Simulation summary

Crystal  Symmetry  Functional  Bulk modulus K [GPa]
tetragonal MgIn3  P4/mmm  r²SCAN  43
orthorhombic Sc6Cu5Si  Cmmm  r²SCAN  96
Mn5Ga3  Cmmm  r²SCAN  78
rhombohedral SrHf4S8  R-3m  r²SCAN  44
SrGaAsO  P63mc  r²SCAN  65
MgGeF4  C2  r²SCAN+rVV10  28
tetragonal BaLa2FeS5  I4/mcm  r²SCAN  62
orthorhombic Ca5Ga2N4  Cmce  r²SCAN  75